Simulation summary

rev-vdW-DF2 gives Hf2TiSe6 in C2/m a formation energy per atom of -1.27 eV atom⁻¹.

r2SCAN+rVV10 gives W2CrSe4Te2 in P3m1 a formation energy per atom of -0.38 eV atom⁻¹.

mBEEF predicts that CaMgAu2Si2 in P-3m1 (remark: doubtful: it includes the strain energy of another functional's geometry) has a formation energy per atom of -0.53 eV atom⁻¹.

DFT-r2SCAN gives Ba5Al6 in P-6m2 a formation energy per atom of -0.27 eV atom⁻¹.